When Bi₂Sr₂O₅ (#46) is calculated with HSE06, the calculated smallest direct gap is 2.82 eV, the calculated energy gap including spin-orbit interaction is 2.14 eV and the calculated minimum vertical band gap in the presence of SOC is 2.15 eV.